Calculated properties

Cu3Au-type MgPt3
functional: r2SCAN+D3(BJ)+SOC
density of states N(E) averaged over approximately EF ± 0.2 eV: 0.879 states/eV per atom
average vF: 4.046 10⁵ m/s

In3Al2P5 (010) (#12), 7.5 Å slab
functional: r2SCAN
density of states N(E) averaged over approximately EF ± 0.2 eV: 0.227 states/eV per atom

Ca2In2Bi3 (#12)
functional: EV93
density of states N(E) averaged over approximately EF ± 0.2 eV: 0.237 states/eV per atom

SrPt2Zn4 (P42/mnm), (100) surface, 11.5 Å film
functional: PBEsol
density of states N(E) averaged over approximately EF ± 0.2 eV: 0.332 states/eV per atom

Y2Pt2In (P4/mbm), (100) surface, 11.5 Å film
functional: r2SCAN
remark: doubtful
density of states N(E) averaged over approximately EF ± 0.2 eV: 0.533 states/eV per atom

CaPt2Ga2 (100) (#129), 4.1 Å slab
functional: HSE06
remark: doubtful
density of states N(E) averaged over approximately EF ± 0.2 eV: 0.234 states/eV per atom

LaSc2Ni (#123)
functional: HSE06
density of states N(E) averaged over approximately EF ± 0.2 eV: 0.889 states/eV per atom
average vF: 4.025 10⁵ m/s

InGa2BAs4 (#160)
functional: HSE03
density of states N(E) averaged over approximately EF ± 0.2 eV: 0.025 states/eV per atom

La6BiSe5 (010) (#12), 6.5 Å slab
functional: PBEsol
density of states N(E) averaged over approximately EF ± 0.2 eV: 0.525 states/eV per atom

MgZr4Rh5 (P4/mmm), (101) surface, 12.7 Å film
functional: PBEsol
density of states N(E) averaged over approximately EF ± 0.2 eV: 0.799 states/eV per atom

Au6Ag2Zn3 (001) (#12), 10.3 Å slab
functional: HSE06
density of states N(E) averaged over approximately EF ± 0.2 eV: 0.234 states/eV per atom

TiMoSeTe3 (#12), sheet, number of layers: 1
functional: r2SCAN+rVV10
density of states N(E) averaged over approximately EF ± 0.2 eV: 0.549 states/eV per atom

TiIrGe (P-6m2), (11-20) surface, 10.6 Å film
functional: PBEsol
density of states N(E) averaged over approximately EF ± 0.2 eV: 0.932 states/eV per atom

V2MoMn, (110) film, about 8 Å thick, with Co for the outermost Mn
functional: r2SCAN
remark: doubtful
density of states N(E) averaged over approximately EF ± 0.2 eV: 0.932 states/eV per atom

Zr2TiZn3, (101) film, thickness ≈ 12 Å, indexed as {310} in the underlying cubic cell, Cd substituted for the outermost Zn
functional: r2SCAN
remark: doubtful: the cells may be in different spin or electronic states, so their differences needn't come from the stated change
density of states N(E) averaged over approximately EF ± 0.2 eV: 0.495 states/eV per atom

Ti6Bi2N (#164)
functional: HSE06
density of states N(E) averaged over approximately EF ± 0.2 eV: 0.586 states/eV per atom

Y3AlSe2 (Immm), (001) surface, 6.3 Å film
functional: LDA
remark: doubtful
density of states N(E) averaged over approximately EF ± 0.2 eV: 0.560 states/eV per atom

NbMn2S6 (#12), sheet, 2L
functional: LDA
density of states N(E) averaged over approximately EF ± 0.2 eV: 0.473 states/eV per atom
DOS spin polarization near EF: -63.04 %
largest single-site spin moment (m_max): 2.445 Bohr magnetons

LaCoBC (P4/nmm), (100) surface, 9.3 Å film
functional: r2SCAN
density of states N(E) averaged over approximately EF ± 0.2 eV: 0.354 states/eV per atom
DOS spin polarization near EF: -47.88 %
largest single-site spin moment (m_max): 1.451 Bohr magnetons

ZrRhGa (10-10) (#189), 18.7 Å slab
functional: HSE12s
density of states N(E) averaged over approximately EF ± 0.2 eV: 0.508 states/eV per atom

Mn3B2 (101) (#127), 7.7 Å slab
functional: HSE06
density of states N(E) averaged over approximately EF ± 0.2 eV: 0.304 states/eV per atom
DOS spin polarization near EF: 0.84 %
largest single-site spin moment (m_max): 3.727 Bohr magnetons

UCuGa (10-10) (#194), 7.9 Å slab
functional: r2SCAN
density of states N(E) averaged over approximately EF ± 0.2 eV: 1.035 states/eV per atom
DOS spin polarization near EF: 40.07 %
largest single-site spin moment (m_max): 2.462 Bohr magnetons

GeSeTe (#12), sheet, number of layers: 1
functional: rVV10
density of states N(E) averaged over approximately EF ± 0.2 eV: 0.362 states/eV per atom

CoIn2, (101) film, around 8 angstroms thick, outermost cobalt swapped out for iridium
functional: r2SCAN
remark: doubtful: the cells may be in different spin or electronic states, so their differences needn't come from the stated change
density of states N(E) averaged over approximately EF ± 0.2 eV: 0.436 states/eV per atom